Relaxed structures from a DFT study of these cases:
- an O vacancy with added F near the interface of orthorhombic Hf0.5Zr0.5O2(100) on amorphous SiO2
- an O vacancy near the interface of orthorhombic Hf0.5Zr0.5O2(100) on amorphous SiO2

They can include metastable forms and reference structures, such as a clean host or a free molecule. Learned potentials proposed many of the starting structures, and made any amorphous part.

A periodic cell (FHf25O173Si37Zr25, net moment 1 μB), relaxed in r2SCAN:
261
Lattice="11.3069 0 0 0.0483 11.343 0 0 0 25.8547" pbc="T T T"
O 2.989 5.912 0.033
O 6.733 1.023 0.181
O 0.513 6.813 0.229
O 5.042 7.601 0.181
O 9.78 7.951 0.162
O 7.36 8.825 0.209
O 11.327 10.092 0.22
O 5.194 4.14 0.269
O 2.544 10.892 0.362
Zr 2.412 1.786 0.988
Zr 9.176 4.253 0.963
Hf 1.201 5.012 0.967
Hf 3.646 9.219 0.956
Zr 4.686 5.776 1.267
Hf 5.943 2.743 1.375
Zr 0.045 8.405 1.42
Zr 6.843 10.594 1.35
Hf 10.537 0.424 1.532
Hf 8.21 7.384 1.472
O 4.255 1.673 1.817
O 10.974 3.71 1.78
O 6.61 6.195 1.814
O 8.815 10.743 1.832
O 1.983 8.525 1.892
O 7.666 3.346 2.396
O 5.222 10.111 2.382
O 0.939 1.05 2.507
O 2.02 3.364 2.474
O 3.046 5.579 2.521
O 8.995 5.574 2.539
O 4.242 7.84 2.62
O 9.803 7.965 2.695
O 6.501 1.002 2.758
O 0.621 6.388 2.848
O 11.04 10.204 2.794
O 5.21 4.124 2.901
O 7.396 8.884 2.881
O 9.757 1.671 2.983
O 3.009 10.835 3.136
Zr 0.238 2.857 3.613
Zr 7.081 5.207 3.636
Zr 2.474 7.375 3.614
Zr 4.599 0.548 3.658
Zr 9.227 9.732 3.804
Hf 7.941 1.871 4.018
Hf 3.413 4.107 3.988
Hf 5.64 8.615 3.976
Hf 10.258 6.356 4.067
Hf 1.278 10.901 4.065
O 3.517 2.046 4.491
O 10.371 4.278 4.5
O 5.787 6.586 4.506
O 1.259 8.812 4.516
O 8.117 11.187 4.576
O 0.496 1.312 5.052
O 7.305 3.591 5.074
O 2.764 5.839 5.071
O 9.566 8.126 5.132
O 5.082 10.37 5.054
O 1.672 3.591 5.233
O 3.912 8.138 5.248
O 6.179 1.34 5.34
O 8.509 5.844 5.273
O 10.715 10.402 5.331
O 7.011 8.861 5.642
O 9.207 2.053 5.721
O 4.686 4.287 5.696
O 0.205 6.555 5.715
O 2.474 11.126 5.785
Zr 2.316 1.858 6.31
Zr 9.11 4.101 6.314
Zr 4.586 6.376 6.269
Zr 0.085 8.655 6.309
Zr 6.86 10.942 6.311
Hf 10.371 0.67 6.64
Hf 8.126 7.459 6.622
Hf 3.664 9.717 6.641
Hf 5.863 2.931 6.659
Hf 1.369 5.165 6.655
O 6.434 6.262 7.119
O 4.147 1.775 7.202
O 10.963 4.013 7.172
O 1.94 8.6 7.151
O 8.684 10.877 7.203
O 0.833 1.168 7.623
O 7.631 3.468 7.733
O 3.141 5.696 7.686
O 9.901 7.986 7.678
O 5.418 10.27 7.68
O 2.007 3.428 7.943
O 8.783 5.725 7.872
O 4.292 8.018 7.872
O 11.043 10.252 7.863
O 6.54 1.198 7.991
O 0.757 6.304 8.347
O 7.514 8.602 8.335
O 9.766 1.801 8.426
O 5.241 3.999 8.424
O 3.081 10.847 8.411
Zr 6.947 5.262 8.93
Zr 2.515 7.469 8.891
Zr 9.224 9.779 8.915
Zr 4.759 0.683 8.983
Zr 0.188 2.929 8.968
Hf 10.218 6.463 9.2
Hf 1.228 10.864 9.166
Hf 5.705 8.749 9.311
Hf 7.938 1.971 9.369
Hf 3.431 4.085 9.358
O 5.702 6.654 9.701
O 1.217 8.804 9.667
O 10.307 4.396 9.828
O 3.536 2.015 10
O 8.292 11.322 9.993
O 0.633 1.252 10.13
O 2.74 5.868 10.272
O 9.611 8.198 10.259
O 5.168 10.507 10.278
O 7.304 3.744 10.427
O 8.414 6.023 10.425
O 10.72 10.425 10.391
O 1.6 3.595 10.625
O 3.9 8.252 10.569
O 6.193 1.498 10.653
O 11.324 6.593 11.03
O 7.035 8.993 10.957
O 4.665 4.339 11.065
O 2.259 10.872 11.15
O 9.174 2.251 11.161
Zr 2.188 1.596 11.525
Zr 9.05 4.326 11.512
Zr 4.468 6.451 11.472
Zr 0.15 8.713 11.466
Hf 10.008 0.46 11.694
Zr 6.755 11.002 11.709
Hf 1.25 5.319 11.867
Hf 8.252 7.604 11.857
Hf 5.913 3.086 12.126
O 6.398 6.424 12.18
O 1.841 8.268 12.321
Hf 3.359 9.551 12.343
O 10.881 4.046 12.518
O 0.283 1.531 12.635
O 8.481 11.158 12.621
O 3.017 5.867 12.861
O 9.91 8.227 12.901
O 3.484 1.03 12.973
O 8.795 5.855 13.018
O 10.993 10.38 12.973
O 5.178 10.424 13.116
O 6.092 1.31 13.172
O 1.924 3.343 13.238
O 7.461 3.852 13.238
O 4.63 7.793 13.216
Si 0.312 2.934 13.41
O 7.305 8.343 13.549
O 4.556 3.476 13.599
Si 6.124 7.29 13.596
Si 4.796 0.539 13.804
O 0.803 5.903 13.794
Si 10.349 9.324 14.037
Si 7.825 5.19 14.161
O 2.708 9.91 14.212
Si 3.171 3.567 14.381
Si 2.278 6.18 14.351
O 6.515 6.074 14.643
O 11.139 2.775 14.89
O 0.31 8.765 14.853
O 9.2 9.619 15.135
O 2.893 4.933 15.192
O 2.534 7.492 15.236
Si 1.876 8.982 15.225
O 4.719 0.68 15.43
O 2.829 2.388 15.442
O 8.713 4.964 15.489
O 0.345 0.317 15.987
Si 11.098 1.816 16.183
Si 4.033 1.84 16.365
O 9.519 1.69 16.495
O 9.529 7.342 16.452
O 5.021 3.127 16.568
Si 9.208 8.932 16.616
Si 9.413 5.754 16.729
O 1.767 9.603 16.745
O 10.806 5.008 17.09
Si 0.506 10.531 17.175
O 0.568 2.637 17.339
O 7.453 2.992 17.394
O 7.766 9.103 17.383
O 10.421 9.692 17.403
Si 8.724 2.127 17.822
Si 5.991 3.497 17.805
O 3.527 1.428 17.853
Si 11.081 3.794 18.147
O 8.592 5.522 18.084
O 6.044 5.073 18.194
O 0.674 0.057 18.535
O 8.244 0.772 18.543
O 9.733 3.051 18.708
Si 7.064 8.858 18.847
Si 7.307 5.75 18.994
O 5.489 2.621 19.076
O 5.455 9.033 19.118
Si 4.111 1.804 19.335
O 7.28 7.325 19.261
O 0.647 4.304 19.38
O 1.298 6.879 19.671
O 7.79 9.878 19.869
Si 8.487 11.326 19.93
O 0.606 9.362 19.984
Si 0.274 10.926 20.018
O 4.411 0.414 20.072
O 10.026 11.147 20.288
O 3.235 2.654 20.419
O 7.47 4.999 20.408
Si 1.151 5.432 20.386
O 3.118 8.693 20.4
Si 1.575 8.225 20.534
Si 4.724 8.769 20.563
O 2.612 5.093 20.962
O 7.79 0.914 21.054
O 0.967 0.383 21.192
O 5.066 4.334 21.23
O 5.272 7.429 21.292
Si 3.546 3.893 21.456
O 5.118 9.922 21.643
Si 4.562 0.101 21.657
Si 6.583 4.585 21.688
O 0.148 5.571 21.656
O 1.076 7.984 22.062
Si 7.097 1.631 22.283
O 7.213 3.228 22.281
O 5.566 1.15 22.362
O 3.198 0.229 22.46
Si 1.641 0.551 22.637
O 6.56 5.755 22.805
Si 0.466 6.671 22.812
Si 5.537 7.012 22.838
O 3.339 3.639 23.049
O 1.397 2.042 23.223
O 7.885 1.161 23.62
O 4.149 6.653 23.556
O 10.444 6.869 23.702
O 6.244 8.205 23.696
O 1.144 10.831 23.745
O 1.664 6.202 23.771
Si 2.511 2.803 24.167
Si 2.897 6.893 24.575
O 3.352 1.729 25.012
Si 7.898 1.645 25.121
O 2.775 8.419 25.096
Si 5.984 8.637 25.214
Si 10.258 6.495 25.282
Si 1.165 10.976 25.341
O 1.86 3.531 25.528
O 10.744 4.87 25.538
F 9.319 1.016 25.639
O 7.937 3.162 25.565
O 5.299 10.059 25.605
O 0.575 1.108 25.846
O 8.66 5.943 25.773

A periodic cell (FHf25O173Si37Zr25, charge +1), relaxed in r2SCAN:
261
Lattice="11.3069 0 0 0.0483 11.343 0 0 0 25.8547" pbc="T T T"
O 2.941 5.965 0.114
O 9.733 8.003 0.068
O 11.263 10.186 0.138
O 6.72 1.058 0.155
O 5.009 7.647 0.221
O 7.311 8.871 0.215
O 5.152 4.175 0.318
O 0.428 6.813 0.272
O 2.49 10.93 0.37
Zr 2.417 1.83 0.967
Zr 9.134 4.278 1.016
Hf 1.143 5.003 0.955
Hf 3.598 9.281 1.023
Zr 4.69 5.836 1.288
Zr 11.336 8.523 1.298
Zr 6.843 10.662 1.32
Hf 5.938 2.767 1.381
Hf 8.226 7.455 1.415
Hf 10.536 0.475 1.533
O 4.257 1.674 1.807
O 10.914 3.694 1.794
O 8.811 10.723 1.807
O 6.618 6.24 1.886
O 1.927 8.48 1.897
O 2.004 3.414 2.449
O 7.684 3.358 2.414
O 5.296 10.112 2.411
O 0.956 1.073 2.506
O 3.168 5.589 2.608
O 8.894 5.66 2.608
O 4.206 7.901 2.648
O 9.875 7.952 2.618
O 6.501 1.027 2.744
O 11.054 10.225 2.757
O 0.675 6.219 2.894
O 7.452 8.754 2.938
O 9.756 1.654 3.008
O 5.272 4.081 2.964
O 3.027 10.775 3.074
Zr 0.257 2.865 3.624
Zr 2.463 7.355 3.631
Zr 4.604 0.542 3.652
Zr 7.053 5.153 3.681
Zr 9.253 9.71 3.792
Hf 7.95 1.842 4.032
Hf 3.422 4.105 4.017
Hf 5.645 8.624 3.983
Hf 1.294 10.894 4.047
Hf 10.315 6.333 4.055
O 3.502 2.025 4.469
O 10.34 4.266 4.495
O 5.831 6.566 4.48
O 1.26 8.804 4.512
O 8.108 11.149 4.549
O 0.498 1.308 5.043
O 7.297 3.58 5.056
O 2.766 5.835 5.11
O 9.577 8.105 5.096
O 5.073 10.368 5.054
O 1.674 3.586 5.227
O 8.477 5.849 5.233
O 6.186 1.327 5.334
O 3.946 8.111 5.265
O 10.723 10.396 5.31
O 9.192 2.043 5.732
O 4.695 4.28 5.701
O 0.203 6.542 5.725
O 6.996 8.848 5.658
O 2.484 11.114 5.755
Zr 2.312 1.844 6.314
Zr 9.113 4.106 6.32
Zr 4.581 6.371 6.305
Zr 0.088 8.652 6.313
Zr 6.86 10.927 6.318
Hf 10.371 0.66 6.641
Hf 8.127 7.453 6.622
Hf 3.665 9.707 6.648
Hf 5.856 2.908 6.678
Hf 1.375 5.158 6.676
O 6.436 6.255 7.111
O 1.943 8.586 7.143
O 4.145 1.761 7.193
O 10.96 4.001 7.162
O 8.688 10.861 7.186
O 0.837 1.155 7.617
O 7.631 3.458 7.72
O 3.155 5.684 7.702
O 9.903 7.977 7.664
O 5.42 10.258 7.682
O 2.004 3.421 7.939
O 8.787 5.715 7.855
O 4.292 8.005 7.874
O 11.044 10.246 7.855
O 6.536 1.188 7.987
O 7.518 8.588 8.33
O 9.768 1.786 8.421
O 5.242 3.982 8.424
O 0.762 6.292 8.35
O 3.077 10.836 8.399
Zr 6.95 5.249 8.936
Zr 2.517 7.464 8.909
Zr 9.222 9.77 8.919
Zr 4.76 0.67 8.995
Zr 0.187 2.918 8.975
Hf 10.22 6.453 9.202
Hf 1.228 10.855 9.173
Hf 5.71 8.736 9.319
Hf 7.941 1.957 9.374
Hf 3.431 4.072 9.373
O 5.704 6.639 9.693
O 1.212 8.797 9.661
O 10.306 4.387 9.82
O 3.532 2.001 9.995
O 8.284 11.309 9.977
O 0.629 1.245 10.13
O 2.737 5.859 10.275
O 9.613 8.189 10.251
O 5.162 10.495 10.281
O 7.307 3.734 10.422
O 8.416 6.013 10.417
O 10.718 10.417 10.389
O 1.603 3.584 10.623
O 3.902 8.239 10.559
O 6.193 1.488 10.651
O 7.039 8.985 10.948
O 11.32 6.582 11.028
O 4.667 4.33 11.062
O 2.258 10.865 11.145
O 9.177 2.24 11.154
Zr 2.189 1.585 11.534
Zr 9.049 4.317 11.516
Zr 4.464 6.442 11.476
Zr 0.149 8.704 11.474
Hf 10.019 0.452 11.7
Zr 6.753 10.993 11.715
Hf 1.248 5.311 11.875
Hf 8.252 7.596 11.858
Hf 5.914 3.078 12.137
O 6.396 6.423 12.173
O 1.847 8.257 12.306
Hf 3.362 9.546 12.352
O 10.882 4.035 12.515
O 0.288 1.523 12.638
O 8.483 11.151 12.611
O 3.019 5.858 12.863
O 9.906 8.223 12.899
O 3.49 1.017 12.971
O 8.793 5.849 13.013
O 10.993 10.37 12.974
O 5.184 10.418 13.122
O 6.097 1.303 13.17
O 1.923 3.336 13.24
O 7.463 3.85 13.238
O 4.629 7.793 13.207
Si 0.311 2.927 13.417
O 7.303 8.343 13.539
O 4.552 3.467 13.596
Si 6.122 7.29 13.592
Si 4.803 0.535 13.811
O 0.804 5.897 13.793
Si 10.346 9.317 14.043
Si 7.825 5.19 14.166
O 2.702 9.903 14.205
Si 3.17 3.558 14.387
Si 2.279 6.171 14.355
O 6.509 6.072 14.636
O 0.31 8.75 14.845
O 11.13 2.769 14.892
O 9.199 9.62 15.138
O 2.892 4.924 15.195
O 2.54 7.487 15.23
Si 1.874 8.972 15.223
O 4.732 0.689 15.433
O 2.831 2.376 15.444
O 8.709 4.977 15.494
O 0.344 0.315 15.985
Si 11.088 1.81 16.189
Si 4.043 1.849 16.37
O 9.509 1.677 16.497
O 9.523 7.353 16.452
O 5.011 3.154 16.561
Si 9.202 8.942 16.627
Si 9.41 5.767 16.738
O 1.768 9.594 16.738
O 10.801 5.012 17.088
Si 0.512 10.526 17.17
O 0.555 2.635 17.344
O 7.451 3.034 17.352
O 7.764 9.119 17.401
O 10.424 9.696 17.404
Si 8.699 2.148 17.805
Si 5.994 3.537 17.788
O 3.551 1.433 17.86
Si 11.068 3.797 18.145
O 8.597 5.55 18.1
O 6.052 5.11 18.193
O 0.71 0.036 18.53
O 8.174 0.813 18.532
O 9.713 3.06 18.697
Si 7.051 8.884 18.864
Si 7.309 5.782 19.007
O 5.505 2.665 19.065
O 5.438 9.043 19.137
Si 4.143 1.83 19.333
O 7.279 7.355 19.288
O 0.631 4.308 19.381
O 1.249 6.896 19.682
Si 8.413 0.028 19.915
O 7.76 9.924 19.88
Si 0.259 10.949 20.008
O 4.483 0.454 20.08
O 0.554 9.379 20.051
O 10.01 11.203 20.226
O 3.248 2.67 20.412
O 7.469 5.037 20.427
Si 1.138 5.438 20.382
O 3.08 8.713 20.387
Si 1.543 8.236 20.55
Si 4.685 8.784 20.57
O 2.61 5.117 20.938
O 7.807 0.966 21.06
O 0.942 0.438 21.169
O 5.061 4.372 21.215
O 5.209 7.442 21.32
Si 3.546 3.92 21.435
Si 4.577 0.129 21.664
Si 6.569 4.626 21.697
O 0.162 5.544 21.677
O 5.069 9.931 21.661
O 1.087 7.962 22.089
Si 7.109 1.668 22.29
O 7.184 3.267 22.302
O 3.194 0.311 22.426
O 5.599 1.132 22.412
Si 1.635 0.615 22.597
O 6.52 5.786 22.827
Si 0.464 6.651 22.825
Si 5.488 7.036 22.863
O 3.346 3.674 23.036
O 1.382 2.098 23.203
O 7.933 1.234 23.627
O 4.115 6.681 23.621
O 10.42 6.835 23.692
O 6.19 8.241 23.718
O 1.148 10.897 23.715
O 1.631 6.213 23.842
Si 2.505 2.842 24.143
Si 2.86 6.927 24.634
O 3.334 1.756 24.995
Si 7.888 1.72 25.121
O 2.723 8.454 25.158
Si 5.92 8.686 25.227
Si 10.224 6.497 25.272
Si 1.144 11.06 25.303
O 1.857 3.568 25.509
O 7.867 3.229 25.608
O 10.697 4.86 25.552
O 5.244 10.106 25.635
F 9.31 1.141 25.696
O 0.563 1.181 25.844
O 8.64 5.962 25.813

A periodic cell (FHf25O173Si37Zr25, charge +1), relaxed in r2SCAN:
261
Lattice="11.3069 0 0 0.0483 11.343 0 0 0 25.8547" pbc="T T T"
O 6.228 1.104 0.017
O 3.027 5.903 0.021
O 8.64 5.928 0.007
O 5.065 7.577 0.121
O 7.332 8.898 0.138
O 9.777 7.965 0.16
O 11.329 10.081 0.229
O 5.309 4.364 0.276
O 0.481 6.801 0.331
O 2.597 10.771 0.294
F 10.122 2.395 0.375
O 8.525 0.306 0.491
Hf 1.252 4.931 0.843
Hf 3.602 9.086 0.819
Zr 9.208 4.193 1.018
Hf 10.475 0.558 1.248
Zr 2.482 1.504 1.21
Zr 6.591 10.701 1.16
Hf 5.97 2.86 1.257
Zr 4.639 5.864 1.352
Hf 8.174 7.453 1.378
Zr 11.295 8.411 1.522
O 4.33 1.888 1.931
O 6.525 6.492 2.03
O 1.94 8.764 1.955
O 11.005 4.219 2.063
O 5.01 10.171 2.263
O 0.702 1.116 2.436
O 2.012 3.248 2.499
O 7.531 3.478 2.473
O 2.829 5.6 2.471
O 8.809 5.656 2.629
O 4.185 7.814 2.572
O 6.566 0.965 2.667
O 9.617 7.986 2.719
O 7.396 9.237 2.706
O 10.601 10.34 2.707
O 9.668 1.84 2.903
O 5.142 4.369 2.928
O 2.807 0.057 2.974
O 0.545 6.798 2.978
Zr 0.17 2.901 3.583
Zr 2.411 7.457 3.633
Zr 4.632 0.689 3.655
Zr 7.008 5.221 3.701
Hf 5.629 8.687 3.857
Hf 7.943 1.933 3.982
Hf 3.34 4.159 3.966
Zr 9.09 9.638 4.016
Hf 1.135 10.981 3.985
Hf 10.237 6.329 4.07
O 5.874 6.74 4.541
O 1.27 8.973 4.51
O 3.609 2.178 4.574
O 10.318 4.319 4.582
O 8.172 11.304 4.559
O 5.115 10.399 4.941
O 0.454 1.335 5.021
O 2.767 5.904 5.048
O 7.265 3.637 5.074
O 1.628 3.632 5.227
O 9.633 8.073 5.184
O 3.929 8.215 5.185
O 6.145 1.391 5.293
O 8.425 5.896 5.263
O 10.691 10.414 5.342
O 7.213 8.971 5.435
O 2.492 11.192 5.641
O 9.181 2.114 5.723
O 4.705 4.403 5.678
O 0.23 6.588 5.718
Zr 2.299 1.891 6.286
Zr 9.087 4.144 6.343
Zr 4.563 6.449 6.266
Zr 0.096 8.682 6.339
Zr 6.857 11.018 6.273
Hf 10.335 0.713 6.633
Hf 5.812 2.99 6.647
Hf 8.106 7.489 6.647
Hf 3.633 9.782 6.586
Hf 1.353 5.199 6.671
O 6.407 6.34 7.132
O 1.954 8.644 7.122
O 4.119 1.831 7.2
O 10.939 4.071 7.201
O 8.667 10.913 7.184
O 0.812 1.198 7.59
O 5.397 10.314 7.585
O 7.588 3.509 7.726
O 3.13 5.747 7.67
O 9.883 8.02 7.689
O 4.279 8.068 7.833
O 1.987 3.463 7.949
O 8.758 5.767 7.87
O 11.024 10.287 7.86
O 6.524 1.233 7.952
O 0.748 6.356 8.346
O 7.477 8.669 8.269
O 3.055 10.899 8.345
O 9.746 1.84 8.411
O 5.213 4.034 8.415
Zr 6.923 5.286 8.944
Zr 2.517 7.5 8.896
Zr 9.213 9.81 8.914
Zr 4.745 0.723 8.957
Zr 0.175 2.954 8.974
Hf 10.21 6.486 9.213
Hf 1.219 10.893 9.16
Hf 5.685 8.77 9.287
Hf 7.916 1.998 9.364
Hf 3.413 4.101 9.376
O 1.2 8.831 9.641
O 5.681 6.685 9.689
O 10.306 4.421 9.843
O 8.221 0.003 9.967
O 3.525 2.032 10.001
O 0.63 1.279 10.114
O 9.593 8.224 10.25
O 5.16 10.53 10.218
O 2.722 5.891 10.264
O 7.294 3.766 10.421
O 8.402 6.04 10.424
O 10.705 10.453 10.386
O 3.888 8.277 10.541
O 6.175 1.522 10.624
O 1.597 3.609 10.649
O 7.023 9.004 10.918
O 11.307 6.611 11.035
O 4.662 4.363 11.059
O 2.245 10.887 11.124
O 9.156 2.261 11.152
Zr 2.174 1.608 11.539
Zr 9.036 4.339 11.524
Zr 4.445 6.473 11.472
Zr 0.139 8.734 11.463
Hf 9.991 0.47 11.703
Zr 6.74 11.016 11.677
Hf 1.221 5.327 11.886
Hf 8.236 7.622 11.859
Hf 5.896 3.101 12.133
O 6.38 6.438 12.168
O 1.839 8.27 12.284
Hf 3.345 9.572 12.335
O 10.862 4.04 12.546
O 0.267 1.531 12.622
O 8.458 11.153 12.602
O 3.009 5.847 12.857
O 9.905 8.229 12.893
O 3.468 0.998 12.972
O 8.778 5.868 13.018
O 10.977 10.381 12.976
O 6.08 1.311 13.14
O 5.181 10.423 13.079
O 7.445 3.867 13.239
O 4.614 7.803 13.199
O 1.895 3.306 13.292
Si 0.278 2.914 13.443
O 7.285 8.362 13.53
O 4.524 3.446 13.59
Si 6.108 7.302 13.588
Si 4.798 0.53 13.793
O 0.804 5.891 13.81
Si 10.357 9.309 14.045
Si 7.817 5.202 14.173
O 2.711 9.899 14.194
Si 3.161 3.523 14.418
Si 2.288 6.147 14.357
O 6.504 6.091 14.636
O 0.335 8.737 14.824
O 11.049 2.69 14.898
O 2.893 4.903 15.204
O 2.568 7.469 15.212
Si 1.899 8.95 15.206
O 9.222 9.583 15.159
O 4.75 0.659 15.417
O 2.859 2.35 15.494
O 8.704 4.965 15.495
O 0.378 0.268 15.988
Si 11.081 1.744 16.212
Si 4.084 1.799 16.397
O 9.576 7.307 16.463
O 9.528 1.552 16.608
O 5.059 3.098 16.581
Si 9.258 8.895 16.644
Si 9.438 5.721 16.745
O 1.817 9.55 16.724
O 10.828 4.957 17.081
Si 0.568 10.481 17.172
O 0.576 2.589 17.331
O 7.496 2.973 17.399
O 7.832 9.062 17.435
O 10.483 9.65 17.41
Si 6.035 3.488 17.814
O 3.638 1.342 17.894
Si 8.733 2.095 17.902
O 8.635 5.495 18.11
Si 11.112 3.755 18.151
O 6.091 5.067 18.194
O 0.855 11.314 18.533
O 8.186 0.824 18.72
O 9.766 3.034 18.738
Si 7.139 8.815 18.902
Si 7.351 5.71 19.029
O 5.541 2.633 19.096
O 5.523 8.98 19.138
O 7.36 7.282 19.332
Si 4.219 1.742 19.379
O 0.7 4.251 19.374
O 1.419 6.78 19.716
O 7.854 9.842 19.924
O 0.651 9.254 19.989
Si 0.376 10.832 20.002
Si 8.566 11.283 20.026
O 4.634 0.394 20.147
O 10.132 11.099 20.213
O 7.486 4.898 20.417
Si 1.195 5.34 20.426
O 3.17 8.657 20.428
O 3.287 2.538 20.459
Si 1.642 8.144 20.561
Si 4.78 8.697 20.569
O 2.606 4.941 21.078
O 1.096 0.259 21.18
O 8.018 0.763 21.298
O 5.098 4.21 21.293
O 5.3 7.32 21.255
Si 3.582 3.753 21.528
Si 4.719 0.018 21.725
Si 6.628 4.456 21.711
O 0.134 5.524 21.651
O 5.198 9.814 21.674
O 1.141 7.895 22.094
O 7.288 3.123 22.328
O 3.33 0.161 22.494
O 5.749 0.97 22.523
Si 7.263 1.522 22.465
Si 1.756 0.42 22.628
O 6.594 5.651 22.81
Si 0.463 6.601 22.821
Si 5.565 6.896 22.793
O 3.415 3.472 23.121
O 1.487 1.877 23.269
O 4.155 6.573 23.5
O 6.276 8.103 23.641
O 10.461 6.846 23.737
O 1.234 10.666 23.701
O 8.049 1.149 23.844
O 1.634 6.077 23.802
Si 2.538 2.682 24.246
Si 2.905 6.791 24.506
O 2.732 8.32 25.011
Si 5.987 8.601 25.119
O 3.383 1.726 25.227
Si 10.271 6.479 25.32
Si 1.212 10.86 25.288
Si 7.763 1.425 25.381
O 1.785 3.529 25.443
O 10.703 4.851 25.531
O 5.233 10.007 25.473
O 0.702 1.008 25.766
O 7.791 2.977 25.843
